With harmonic transition-state theory on RPBE//rev-vdW-DF2, we obtain for HCOOH* dissociation to CHOH* + O* on Br/Mo(321) with 6.3 Br atoms/nm² (periodic surface cell of 1.11 square nanometres) (remark: any barrier to entering the layer is left out) a log10 of the reaction probability per collision from the gas (300 °C, if the layer doesn't block it) of -11.6.
With harmonic transition-state theory on RPBE//rev-vdW-DF2, we obtain for the reaction Mo(PF3)6* → Mo(PF3)5* + PF3* on Si-terminated tetragonal MoSi2(112) precovered with 2.4 H per nm² (1.65 nm² cell) (remark: may be too fast, as any rise to the separated fragments isn't counted) a log10 of the reaction probability per collision from the gas (300 °C, if the layer doesn't block it) of -21.3.
Calculations on the reaction Rh(hfac)(CO)2* → Rh(hfac)(CO)* + CO* on Rh(111) precovered with 5.7 CO per nm² (1.57 nm² cell, hfac: hexafluoroacetylacetonate) with harmonic transition-state theory on RPBE//rev-vdW-DF2 (remark: may be too fast, as any rise to the separated fragments isn't counted) yield a log10 of the reaction probability per collision from the gas (300 °C, if the layer doesn't block it) of -20.8.
With harmonic transition-state theory on optB88-vdW//rev-vdW-DF2, we obtain for the reaction CH3CH(CH3)OH* → CH3CH(CH3)O* + H* on Ir(111) precovered with 2.5 Me-amd per nm² (1.61 nm² cell, Me-amd: N,N'-dimethylacetamidinate) (remark: the same calculation in rev-vdW-DF2 missed its lab check on clean surfaces' barriers; any barrier to entering the layer is left out; may be too fast, as any rise to the separated fragments isn't counted) a log10 of the reaction probability per collision from the gas (300 °C, if the layer doesn't block it) of -1.9.
With harmonic transition-state theory on RPBE//rev-vdW-DF2, we obtain for dissociation of adsorbed TaI5 into TaI4* and I* on Al-terminated Al3Ta(110) bearing 5.0 C2H5 per nm² (periodic surface cell of 1.4 square nanometres) (remark: the layer rearranges into a higher form than its reference, and a lower one may exist; any barrier to entering the layer is left out; may be too fast, as any rise to the separated fragments isn't counted) a log10 of the reaction probability per collision from the gas (300 °C, if the layer doesn't block it) of -18.4.
Calculations on CH3CH2I(ads) → C2H5(ads) + I(ads) on Ru(0001) at an I precoverage of 4.9 nm⁻² (periodic surface cell of 1.02 square nanometres) with harmonic transition-state theory on RPBE//rev-vdW-DF2 (remark: any barrier to entering the layer is left out; further bonds break past the saddle) yield a log10 of the reaction probability per collision from the gas (300 °C, if the layer doesn't block it) of -12.7.
Calculations on the reaction Ru(Me-amd)2(CO)2* → Ru(CH3NC(CH3)NCH2)(Me-amd)(CO)2* + H* on Al-terminated RuAl(100) precovered with 1.9 CH3CH(CH2)CH3 per nm² (1.61 nm² cell, Me-amd: N,N'-dimethylacetamidinate) with harmonic transition-state theory on RPBE//rev-vdW-DF2 (remark: any barrier to entering the layer is left out; may be too fast, as any rise to the separated fragments isn't counted) yield a log10 of the reaction probability per collision from the gas (300 °C, if the layer doesn't block it) of -22.8.
Calculations on the reaction Cu(hfac)2* → Cu(hfac)* + hfac* on Al-terminated θ-CuAl2(001) precovered with 10.9 H per nm² (1.83 nm² cell, hfac: hexafluoroacetylacetonate) with harmonic transition-state theory on optB88-vdW//rev-vdW-DF2 (remark: the same calculation in rev-vdW-DF2 missed its lab check on clean surfaces' barriers; the saddle has no imaginary mode on a rigid slab; the surface itself rearranges; the layer rearranges into a higher form than its reference, and a lower one may exist; may be too fast, as any rise to the separated fragments isn't counted) yield a log10 of the reaction probability per collision from the gas (300 °C, if the layer doesn't block it) of 0.0.